r²SCAN run on strontium indium oxide Sr₄InO₅ (No. 79) finished: average atomic basin volume of strontium from Bader analysis = 16.7 Å^3, average atomic basin volume of indium from Bader analysis = 19.7 Å^3, average atomic basin volume of oxygen from Bader analysis = 16.3 Å^3
r2SCAN+U run on Ca2VWO6 (I4/m) finished: average atomic basin volume of calcium from Bader analysis = 11.9 Å^3, average atomic basin volume of vanadium from Bader analysis = 7.5 Å^3, average atomic basin volume of tungsten from Bader analysis = 9.4 Å^3, average atomic basin volume of oxygen from Bader analysis = 12.6 Å^3